First-principles data

Ac(SeO4)Cl in C2/m was studied in r²SCAN, where its Se–O nearest-neighbor distance equals 1.62 Å, its Ac–O nearest-neighbor distance equals 2.51 Å and its Ac–Cl nearest-neighbor distance equals 2.91 Å.

hexagonal Ga4Cu6Sc in P-6m2, no. 187 was studied in r²SCAN, where its Cu–Ga nearest-neighbor distance equals 2.36 Å and its Sc–Ga nearest-neighbor distance equals 2.97 Å.

Within r2SCAN+U+rVV10, triclinic MoTl3Br2Cl6 in P-1, no. 2 is found to have a Mo–Cl nearest-neighbor distance of 2.44 Å, a Tl–Br nearest-neighbor distance of 2.55 Å and a Tl–Cl nearest-neighbor distance of 2.81 Å.

tetragonal Ga6ZnBa in P4/mmm, no. 123 was studied in r²SCAN, where its NN Ga–Ga separation equals 2.58 Å, its Zn–Ga nearest-neighbor distance equals 2.64 Å and its Ba–Ga nearest-neighbor distance equals 3.46 Å.

Within r²SCAN, TlLaCr2O8 in P4/nnc is found to have a Cr–O nearest-neighbor distance of 1.64 Å, a La–O nearest-neighbor distance of 2.50 Å and a Tl–O nearest-neighbor distance of 3.07 Å.

Within r²SCAN, tetragonal TiYAsO in P4/nmm, no. 129 is found to have an Y–O nearest-neighbor distance of 2.26 Å and a Ti–As nearest-neighbor distance of 2.55 Å.

tetragonal Pt4SrSi4 in I4/m, no. 87 was studied in r²SCAN, where its Pt–Si nearest-neighbor distance equals 2.42 Å and its Sr–Pt nearest-neighbor distance equals 3.20 Å.

Within r2SCAN+rVV10, triclinic SnKCsTe2Se in P-1, no. 2 is found to have a Sn–Se nearest-neighbor distance of 2.49 Å, a Sn–Te nearest-neighbor distance of 2.70 Å, a K–Se nearest-neighbor distance of 3.31 Å and a Cs–Se nearest-neighbor distance of 3.63 Å.

Within r²SCAN, orthorhombic AlZn2ZrHf in Amm2, no. 38 is found to have a NN Zn–Zn separation of 2.50 Å, a Zn–Al nearest-neighbor distance of 2.61 Å, a Hf–Zn nearest-neighbor distance of 2.85 Å and a Zr–Zn nearest-neighbor distance of 2.86 Å.

Within r²SCAN, marcasite-type FeP2 in Pnnm is found to have a Fe–P nearest-neighbor distance of 2.24 Å.

Within r²SCAN, rhombohedral AgY3Ca3S8 in R-3m, no. 166 is found to have an Y–S nearest-neighbor distance of 2.74 Å, an Ag–S nearest-neighbor distance of 2.81 Å and a Ca–S nearest-neighbor distance of 2.82 Å.

Within r²SCAN, MnFeRhAl in P-4m2 is found to have a Fe–Al nearest-neighbor distance of 2.56 Å, a Mn–Fe nearest-neighbor distance of 2.56 Å, a Mn–Rh nearest-neighbor distance of 2.57 Å and a Rh–Al nearest-neighbor distance of 2.57 Å.

C16H15NO3 in P-1 was studied in r2SCAN+rVV10, where its C–H nearest-neighbor distance equals 1.08 Å, its C–O nearest-neighbor distance equals 1.21 Å, its C–N nearest-neighbor distance equals 1.28 Å and its NN C–C separation equals 1.39 Å.

Within r2SCAN+rVV10, HgBF4 in C2/m is found to have a B–F nearest-neighbor distance of 1.38 Å and a Hg–F nearest-neighbor distance of 2.27 Å.

Within r2SCAN+rVV10, monoclinic AuMgNaTe2 in P2/c, no. 13 is found to have an Au–Te nearest-neighbor distance of 2.59 Å, a Mg–Te nearest-neighbor distance of 2.86 Å and a Na–Te nearest-neighbor distance of 3.16 Å.

Within r²SCAN, Ba2SrU3N8 in R3m is found to have a U–N nearest-neighbor distance of 2.15 Å, a Sr–N nearest-neighbor distance of 2.48 Å and a Ba–N nearest-neighbor distance of 2.63 Å.